Calculations on Ti12CO3N2 in Cmm2 (at 10 GPa) with r2SCAN yield a density of states within about 0.4 eV of the Fermi level of 0.486 states/eV per atom.
With PBEsol, we obtain for Nb5Ir7 in Pmm2 a density of states within about 0.4 eV of the Fermi level of 0.808 states/eV per atom.
Calculations on tetragonal niobium germanide (Nb₅Ge₃) in I4/mcm (at 15 GPa) with rev-vdW-DF2 yield a density of states within about 0.4 eV of the Fermi level of 0.428 states/eV per atom.
With SG4, we obtain for orthorhombic calcium copper oxide (CaCu₂O₃) in Pmmn (ε_[100] = +3%, uniaxial) a density of states within about 0.4 eV of the Fermi level of 0.296 states/eV per atom, an energy relative to the unstrained cell of 4.693 meV/atom and a uniaxial stress, positive in tension of 4.220 GPa.
With HSE06+D3(BJ), we obtain for TiNb3S4Se4 in P3m1 (at 6 GPa) a density of states within about 0.4 eV of the Fermi level of 0.217 states/eV per atom, a spin polarisation near the Fermi level of -45.79 % and a largest spin moment on one atom of 0.525 μB.
With rVV10, we obtain for ZrNb2WSe8 in Pmm2 (on the lattice of VNb2WSe8) a density of states within about 0.4 eV of the Fermi level of 0.594 states/eV per atom.
Calculations on orthorhombic As₂GeS₂Te₂ in Pmm2 (at 0.5 GPa) with r2SCAN+D3(BJ) (remark: doubtful) yield a density of states within about 0.4 eV of the Fermi level of 0.320 states/eV per atom.
With PBEsol, we obtain for Sn8Ge7Si in P3m1 a density of states within about 0.4 eV of the Fermi level of 0.158 states/eV per atom.
Calculations on tetragonal Pd-Au-Sn compound Pd₁₂AuSn₃ in P4/mmm (ε_[001] = -1%, uniaxial) with SOGGA yield a density of states within about 0.4 eV of the Fermi level of 0.718 states/eV per atom, an energy relative to the unstrained cell of 0.496 meV/atom and a uniaxial stress, positive in tension of -0.943 GPa.
With vdW-DF-cx, we obtain for trigonal C₂GeNb in P3m1 (lattice fixed to that of NbSiC₂) a density of states within about 0.4 eV of the Fermi level of 0.333 states/eV per atom.
Calculations on tetragonal ordered Ba₀.₅Sr₀.₅Co₂P₄ in P4/mmm ((001) in-plane biaxial strain of +3%) with WC yield a density of states within about 0.4 eV of the Fermi level of 0.558 states/eV per atom.
Calculations on monoclinic lithium gallium manganese selenide (Li₂GaMnSe₄) in P2/m (ferromagnetic) with LDA yield a density of states within about 0.4 eV of the Fermi level of 0.328 states/eV per atom, a spin polarisation near the Fermi level of 13.83 % and a largest spin moment on one atom of 3.544 μB.
Calculations on trigonal N₆S₂Sn₆Te in P3̄1m with r2SCAN yield a density of states within about 0.4 eV of the Fermi level of 0.188 states/eV per atom, an elastic constant C11 of 208.8 GPa, an elastic constant C12 of 97.33 GPa, an elastic constant C13 of 77.01 GPa, an elastic constant C33 of 183.1 GPa and an elastic constant C44 of 13.79 GPa.
Calculations on tetragonal Ca₃Cl₂Cu₂O₄ in I4/mmm (+2% equibiaxial strain in (100), other strain components zero) with r2SCAN yield a density of states within about 0.4 eV of the Fermi level of 0.146 states/eV per atom, an energy relative to the unstrained cell of 4.993 meV/atom and a mean in-plane stress, positive in tension of 2.959 GPa.
Calculations on trigonal Al₄In₂N₅Sb in P3m1 with vdW-DF3-opt2 yield a density of states within about 0.4 eV of the Fermi level of 0.119 states/eV per atom.
Calculations on trigonal strontium niobium titanium oxide (Sr₃Nb₂TiO₉) in P3̄m1 with HISS yield a density of states within about 0.4 eV of the Fermi level of 0.187 states/eV per atom.
With v2-sregTM, we obtain for monoclinic chromium telluride (Cr₇Te₈) in C2/m a density of states within about 0.4 eV of the Fermi level of 0.515 states/eV per atom, a spin polarisation near the Fermi level of 34.12 % and a largest spin moment on one atom of 3.443 μB.
Calculations on Si2AsP in Amm2 (on the lattice of Ge2AsP) with BEEF-vdW yield a density of states within about 0.4 eV of the Fermi level of 0.227 states/eV per atom.
Calculations on cubic lutetium boride (LuB₁₂) in Fm3̄m (lattice fixed to that of NpB₁₂) with r2SCAN yield a density of states within about 0.4 eV of the Fermi level of 0.070 states/eV per atom.
Calculations on monoclinic chromium nickel phosphide (Cr₃NiP₄) in Pm with PBEsol yield a density of states within about 0.4 eV of the Fermi level of 0.697 states/eV per atom, a spin polarisation near the Fermi level of -5.08 % and a largest spin moment on one atom of 0.885 μB.
With v2-sregTM, we obtain for tetragonal Al₂B₂In₃N₇ in I4mm (at 3 GPa) a density of states within about 0.4 eV of the Fermi level of 0.126 states/eV per atom.
Calculations on orthorhombic Al₂Co₂IrMn₂Ni in Imma with r2SCAN yield a density of states within about 0.4 eV of the Fermi level of 0.375 states/eV per atom, a spin polarisation near the Fermi level of 38.70 % and a largest spin moment on one atom of 3.377 μB.
Calculations on orthorhombic Mn-Pt-Pd-Ni compound Mn₃PtPdNi₇ in Pmmm (at 3 GPa) with PBEsol yield a density of states within about 0.4 eV of the Fermi level of 1.089 states/eV per atom, a spin polarisation near the Fermi level of 7.63 % and a largest spin moment on one atom of 3.176 μB.
Calculations on orthorhombic BS₂SeY₄ in Imma (Imma chemical order, 46% hetero-pairs) with HSE06 yield a density of states within about 0.4 eV of the Fermi level of 0.234 states/eV per atom.